Simulation summary

r²SCAN+rVV10 gives C13H13NO4 (C2) a cell volume per atom of 9.5 Å3/atom.
r²SCAN+rVV10 predicts that C9H7NO (P21/c) has a cell volume per atom of 9.7 Å3/atom.
r2SCAN meta-GGA predicts that TlCu7S4 (P4/n) has a cell volume per atom of 16.4 Å3/atom.
r2SCAN meta-GGA gives VFeNi6 (P4/mmm) a cell volume per atom of 10.8 Å3/atom.
r2SCAN meta-GGA predicts that Sr2AgAl7 (P-4m2) has a cell volume per atom of 22.0 Å3/atom.
r²SCAN+rVV10 gives Ba5LaSe6 (C2/m) a cell volume per atom of 34.3 Å3/atom.
r²SCAN+rVV10 gives TaNi2TeSe2 (P21/m) a cell volume per atom of 21.0 Å3/atom.
r2SCAN meta-GGA gives La6Co3Te (P2_1/m) a cell volume per atom of 28.5 Å3/atom.
r²SCAN+rVV10 gives ordered Ba0.25Sr0.5Ca0.25S (P2/m) a cell volume per atom of 27.6 Å3/atom.
r2SCAN meta-GGA gives CdTi(SO4)3 (R3c) a cell volume per atom of 13.8 Å3/atom.
r²SCAN+rVV10 gives Ba3Sb4O (P2_1/c) a cell volume per atom of 33.7 Å3/atom.
r2SCAN meta-GGA gives NiPd3 (I4/mmm) a cell volume per atom of 14.1 Å3/atom.
r2SCAN meta-GGA predicts that Ca2Pd3Al9 (Cmcm) has a cell volume per atom of 17.1 Å3/atom.
r2SCAN meta-GGA predicts that Ag2CuHF6 (Pmn2_1) has a cell volume per atom of 13.0 Å3/atom.
r²SCAN+rVV10 predicts that Rb4HgS3 (Cc) has a cell volume per atom of 33.6 Å3/atom.
r2SCAN meta-GGA predicts that Sc11Ir4In9 (Cmmm) has a cell volume per atom of 20.7 Å3/atom.
r2SCAN meta-GGA gives ordered Ba0.5Ca0.5In0.5Ga0.5 (F-43m) a cell volume per atom of 31.6 Å3/atom.
r²SCAN+U gives Fe3Te3O9(TeO3) (P21/c) a cell volume per atom of 13.5 Å3/atom.
r²SCAN+U predicts that CuFe(PO4)2 (P2_1/m) has a cell volume per atom of 12.0 Å3/atom.
r2SCAN meta-GGA predicts that YMn5Ge3 (Cmcm) has a cell volume per atom of 17.3 Å3/atom.
r²SCAN+rVV10 predicts that ordered SnTe0.5S0.5 (R-3m) has a cell volume per atom of 27.7 Å3/atom.
r²SCAN+rVV10 predicts that Rb2NbI6 (C2/m) has a cell volume per atom of 40.5 Å3/atom.
r2SCAN meta-GGA gives Sc3MgO (Cmmm) a cell volume per atom of 18.3 Å3/atom.
r2SCAN meta-GGA gives Zr12InSn3 (P4/mmm) a cell volume per atom of 22.3 Å3/atom.
r2SCAN meta-GGA gives Zr4MoC5 (R-3m) a cell volume per atom of 12.4 Å3/atom.
r2SCAN meta-GGA gives CsSc(CO3)2 (C2/c) a cell volume per atom of 14.4 Å3/atom.
r2SCAN meta-GGA gives Zr2CuAuGa2 (P3m1) a cell volume per atom of 17.6 Å3/atom.
r2SCAN meta-GGA predicts that Ca3MgNb2O9 (P2_1/c) has a cell volume per atom of 11.9 Å3/atom.
r²SCAN+rVV10 predicts that K3Sc2USe6 (C2/m) has a cell volume per atom of 27.3 Å3/atom.
r²SCAN+rVV10 predicts that Ca2YMgTe4 (P2/m) has a cell volume per atom of 29.6 Å3/atom.
r2SCAN meta-GGA gives Hf2Al (I4/mcm) a cell volume per atom of 20.2 Å3/atom.
r2SCAN meta-GGA gives ScTa4Ru5 (P4/mmm) a cell volume per atom of 15.9 Å3/atom.